{"compound": "WNbTa4", "space_group": "C2/m", "system": "(010) in-plane biaxial strain of +1.6%", "method": "PET-OMAD-S (machine-learned potential)", "volume [Å^3/atom]": 17.5}
{"compound": "ZnPt2Zr", "space_group": "Fm-3m", "method": "LDA", "volume [Å^3/atom]": 15.9}
{"compound": "HfTiMoPd", "space_group": "F-43m", "method": "r²SCAN+rVV10", "calculated band gap [eV]": 0.00}
{"compound": "InAg2NaCl6", "space_group": "R3", "system": "(0001) in-plane biaxial strain of -3%", "method": "HISS", "calculated band gap [eV]": 3.97}
{"compound": "AlCuSe2", "space_group": "P4_2/m", "method": "PET-OMAD-S (machine-learned potential)", "lowest Γ-point phonon frequency excluding acoustic modes (imaginary reported as negative) [cm⁻¹]": 42.10}
{"compound": "CoRhBaP2", "space_group": "I-4m2", "method": "WC", "formation energy from the elements [eV atom⁻¹]": -0.94}
{"compound": "SnAuNi2", "space_group": "Fm-3m", "method": "HSE", "lowest Γ-point phonon frequency excluding acoustic modes (imaginary reported as negative) [cm⁻¹]": 133.4}
{"compound": "Cd3Pt", "space_group": "C2/m", "method": "r²SCAN", "remark": "without LO-TO splitting", "ω_max(Γ) [cm⁻¹]": 161}